First-principles data

dissociative electron capture by gaseous TiF₃(OH) to form the TiF₃⁻ anion and neutral OH was studied in ωB97M-V//ωB97X-D3(BJ) (remark: not checked against measurements), where its thermochemical reaction threshold ΔE(0 K) equals 3.36 eV. the gas-phase ion-pair formation e⁻ + C2H3F → CH2=CF⁺ + H⁻ + e⁻ (parent molecule: fluoroethylene) was studied in CCSD(T)//ωB97X-D3(BJ) (remark: not checked against measurements), where its thermochemical reaction threshold ΔE(0 K) equals 12.88 eV. Within r2SCAN-D4//ωB97X-D3(BJ), the gas-phase ion-pair formation e⁻ + AlF3(SMe2) → AlF2(SMe2)⁺ + F⁻ + e⁻ (remark: not checked against measurements) is found to have a thermochemical reaction threshold ΔE(0 K) of 9.81 eV. Within ωB97M-V//ωB97X-D3(BJ), dissociative electron attachment to gas-phase Sn(O)H yielding H⁻ and SnO (remark: not checked against measurements) is found to have a thermochemical reaction threshold ΔE(0 K) of 0.07 eV. Within r2SCAN-D4//ωB97X-D3(BJ), the gas-phase dissociative electron attachment e⁻ + TeH(NHMe) → TeH⁻ + NHMe (remark: not checked against measurements) is found to have a thermochemical reaction threshold ΔE(0 K) of -0.30 eV. Mn(CO)⁻ formation by electron attachment to gas-phase MnI(CO) with loss of a neutral iodine atom was studied in CCSD(T)//ωB97X-D3(BJ) (remark: not checked against measurements; spin-contaminated), where its thermochemical reaction threshold ΔE(0 K) equals 2.41 eV. Within CCSD(T)//ωB97X-D3(BJ), the gas-phase dissociative electron attachment e⁻ + CClBr2I → CClBrI⁻ + Br (remark: not checked against measurements) is found to have a thermochemical reaction threshold ΔE(0 K) of -0.10 eV. Within B2GP-PLYP-D3(BJ)//ωB97X-D3(BJ), the gas-phase ion-pair formation e⁻ + ZrCl2(OiPr) → ZrCl(OiPr)⁺ + Cl⁻ + e⁻ (remark: not checked against measurements) is found to have a thermochemical reaction threshold ΔE(0 K) of 8.16 eV. the gas-phase dissociative ionization e⁻ + BF3(NCMe) → BF2(NCMe)⁺ + F + 2 e⁻ (NCMe: acetonitrile) was studied in r2SCAN-D4//ωB97X-D3(BJ) (remark: not checked against measurements), where its thermochemical reaction threshold ΔE(0 K) equals 12.22 eV. SiF₂⁻ formation by electron attachment to gas-phase SiHF₂ with loss of a neutral hydrogen atom was studied in ωB97M-V//ωB97X-D3(BJ) (remark: not checked against measurements), where its thermochemical reaction threshold ΔE(0 K) equals 1.36 eV. the gas-phase ion-pair formation e⁻ + ScCl3(SMe2) → ScCl2(SMe2)⁺ + Cl⁻ + e⁻ was studied in ωB97M-V//ωB97X-D3(BJ) (remark: not checked against measurements), where its thermochemical reaction threshold ΔE(0 K) equals 7.76 eV. Within ωB97M-V//ωB97X-D3(BJ), the gas-phase dissociative ionization e⁻ + RhCp(CO)(py) → Rh(CO)(py)⁺ + Cp + 2 e⁻ (py: pyridine) (remark: not checked against measurements; a ground state's spin is unsure) is found to have a thermochemical reaction threshold ΔE(0 K) of 9.38 eV. electron-impact ion-pair formation from gas-phase GeH₂(CO) producing GeH₂⁻ and CO⁺ was studied in CCSD(T)//ωB97X-D3(BJ) (remark: not checked against measurements), where its thermochemical reaction threshold ΔE(0 K) equals 13.56 eV. the gas-phase dissociative ionization e⁻ + Hf(MeCp)2Me → Hf(MeCp)Me⁺ + MeCp + 2 e⁻ was studied in B2GP-PLYP-D3(BJ)//ωB97X-D3(BJ) (remark: not checked against measurements), where its thermochemical reaction threshold ΔE(0 K) equals 10.76 eV. Within PBE0-D3(BJ)//ωB97X-D3(BJ), the gas-phase dissociative electron attachment e⁻ + InH2(OMe) → InH2 + OCH3⁻ (remark: not checked against measurements) is found to have a thermochemical reaction threshold ΔE(0 K) of 1.75 eV. the gas-phase dissociative electron attachment e⁻ + Ir(C5Me5)(CO) → Ir(CO) + C5Me5⁻ was studied in r2SCAN-D4//ωB97X-D3(BJ) (remark: not checked against measurements; a ground state's spin is unsure), where its thermochemical reaction threshold ΔE(0 K) equals 2.16 eV. the gas-phase dissociative electron attachment e⁻ + GaH(NH2) → GaH + NH2⁻ was studied in r2SCAN-D4//ωB97X-D3(BJ) (remark: not checked against measurements), where its thermochemical reaction threshold ΔE(0 K) equals 1.74 eV. Within PBE0-D3(BJ)//ωB97X-D3(BJ), the gas-phase dissociative electron attachment e⁻ + MoCl(PMe3) → Mo(PMe3) + Cl⁻ (remark: not checked against measurements; a ground state's spin is unsure) is found to have a thermochemical reaction threshold ΔE(0 K) of 1.48 eV. the gas-phase dissociative electron attachment e⁻ + GaH2(NEtMe) → GaH2 + NEtMe⁻ was studied in ωB97M-V//ωB97X-D3(BJ) (remark: not checked against measurements), where its thermochemical reaction threshold ΔE(0 K) equals 2.80 eV. the gas-phase dissociative electron attachment e⁻ + Ta(SH)3 → Ta(SH)2 + SH⁻ was studied in B2GP-PLYP-D3(BJ)//ωB97X-D3(BJ) (remark: not checked against measurements; a ground state's spin is unsure; spin-contaminated; the neutral has a lower form), where its thermochemical reaction threshold ΔE(0 K) equals 1.83 eV. Within ωB97M-V//ωB97X-D3(BJ), the gas-phase dissociative electron attachment e⁻ + Fe(OH)(Me-amd) → Fe(OH)⁻ + Me-amd (Me-amd: N,N'-dimethylacetamidinato) (remark: not checked against measurements) is found to have a thermochemical reaction threshold ΔE(0 K) of 2.87 eV. the gas-phase dissociative ionization e⁻ + ZrCpF → ZrF⁺ + Cp + 2 e⁻ was studied in r2SCAN-D4//ωB97X-D3(BJ) (remark: not checked against measurements), where its thermochemical reaction threshold ΔE(0 K) equals 11.31 eV. Within PBE0-D3(BJ)//ωB97X-D3(BJ), the gas-phase dissociative electron attachment e⁻ + Ta(O)H(OiPr)2 → TaO(OiPr)2⁻ + H (remark: not checked against measurements) is found to have a thermochemical reaction threshold ΔE(0 K) of 2.49 eV. Within B2GP-PLYP-D3(BJ)//ωB97X-D3(BJ), the gas-phase dissociative ionization e⁻ + Si(OH)(OEt)3 → Si(OH)(OEt)2 + OEt⁺ (rearranged) + 2 e⁻ (remark: not checked against measurements) is found to have a thermochemical reaction threshold ΔE(0 K) of 11.59 eV. Within B2GP-PLYP-D3(BJ)//ωB97X-D3(BJ), the gas-phase dissociative ionization e⁻ + toluene → C7H7 (SMILES Cc1[c]cccc1) + H⁺ + 2 e⁻ (remark: this method's mean absolute error is over its lab check's limit) is found to have a thermochemical reaction threshold ΔE(0 K) of 18.35 eV. the gas-phase ion-pair formation e⁻ + Rh(hfac)(cod) → Rh(cod)⁺ + hfac⁻ + e⁻ (cod: 1,5-cyclooctadiene, hfac: hexafluoroacetylacetonato) was studied in B2GP-PLYP-D3(BJ)//ωB97X-D3(BJ) (remark: not checked against measurements), where its thermochemical reaction threshold ΔE(0 K) equals 6.76 eV. Within r2SCAN-D4//ωB97X-D3(BJ), the gas-phase ion-pair formation e⁻ + RuCp(allyl) → RuCp⁺ + allyl⁻ + e⁻ (remark: not checked against measurements) is found to have a thermochemical reaction threshold ΔE(0 K) of 9.26 eV. Within B2GP-PLYP-D3(BJ)//ωB97X-D3(BJ), the gas-phase dissociative ionization e⁻ + Si(nPr)Cl → Si(nPr) + Cl⁺ + 2 e⁻ (remark: not checked against measurements) is found to have a thermochemical reaction threshold ΔE(0 K) of 17.36 eV. gas-phase SiH₃⁺ production via e⁻ + CH₂SiH₃ → SiH₃⁺ + CH₂ + 2e⁻ (parent molecule: silylmethyl radical) was studied in B2GP-PLYP-D3(BJ)//ωB97X-D3(BJ) (remark: not checked against measurements), where its thermochemical reaction threshold ΔE(0 K) equals 12.14 eV. Within PBE0-D3(BJ)//ωB97X-D3(BJ), dissociative electron ionisation of an isolated ZrF₃(OH) molecule into ZrF₂(OH)⁺, atomic fluorine and 2 outgoing electrons (remark: not checked against measurements) is found to have a thermochemical reaction threshold ΔE(0 K) of 13.90 eV. the gas-phase dissociative electron attachment e⁻ + WCp(CO)2(NO) → WCp(CO)2⁻ + NO was studied in PBE0-D3(BJ)//ωB97X-D3(BJ) (remark: not checked against measurements; a ground state's spin is unsure), where its thermochemical reaction threshold ΔE(0 K) equals 2.49 eV. the gas-phase dissociative ionization e⁻ + CuCp(SMe2) → Cu(SMe2) + Cp⁺ + 2 e⁻ was studied in B2GP-PLYP-D3(BJ)//ωB97X-D3(BJ) (remark: not checked against measurements), where its thermochemical reaction threshold ΔE(0 K) equals 11.75 eV.